Computed values

formula & space group & theory & free-carrier plasma frequency [eV] & root-mean-square Fermi velocity [×10⁵ m/s] & λ × ρ_0 [×10⁻¹⁶ Ω m²] & smallest principal plasma frequency [eV] & maximum plasma energy ħω_p [eV] & ρλ product along the best axis [×10⁻¹⁶ Ω m²] \\
\hline
Fe2Ge & P-3m1 & r2SCAN & 5.18 & 4.56 & 10.0 & 4.49 & 5.50 & 9.20 \\
Sn3Bi & Immm & r2SCAN+rVV10 & 8.85 & 13.3 & 8.71 & 8.66 & 9.03 & 8.03 \\
HfTiRh4Zn2 & P4/mmm & r2SCAN & 2.49 & 5.13 & 43.2 & 2.39 & 2.67 & 37.8 \\
Cu15Al4Ge & P4/mmm & r2SCAN & 7.49 & 9.66 & 8.77 & 6.90 & 7.76 & 8.22 \\
Nb5Al3B & P63/mcm & r2SCAN & 2.86 & 3.47 & 22.8 & 2.62 & 3.28 & 19.9 \\
YbPtZn & Pnma & r2SCAN & 3.42 & 3.65 & 16.4 & 3.02 & 3.77 & 13.4 \\
PaU4O10 & I4/m & r2SCAN+U & 0.58 & 0.84 & 137 & 0.52 & 0.70 & 87.1 \\
YCoB & P4/nmm & r2SCAN+rVV10 & 3.91 & 4.64 & 15.3 & 3.74 & 4.24 & 12.6 \\
MgCuAgAu & P4/nmm & r2SCAN & 7.42 & 11.0 & 10.2 & 7.38 & 7.49 & 10.1 \\
Y2CuZn5 & Cmcm & r2SCAN & 3.76 & 4.41 & 16.2 & 2.67 & 4.63 & 10.7 \\
LaPd4Sb2 & P42/mnm & r2SCAN & 3.52 & 4.28 & 18.9 & 2.84 & 4.58 & 12.0 \\
Mg18Al11 & Cm & r2SCAN & 4.32 & 6.67 & 19.1 & 4.22 & 4.41 & 18.5 \\
ScMg4In5 & P4/mmm & r2SCAN & 5.89 & 8.87 & 13.8 & 3.81 & 6.69 & 11.2 \\
La3RhPd2InSn2 & Amm2 & r2SCAN & 2.87 & 3.36 & 22.1 & 2.65 & 3.13 & 17.1 \\
Sr3Ag9Ga2 & Immm & r2SCAN & 4.17 & 6.15 & 18.7 & 3.42 & 5.09 & 12.8 \\
Ca3LaMn2Ir2O12 & P1 & r2SCAN+U & 0.88 & 1.23 & 84.2 & 0.65 & 1.06 & 62.3 \\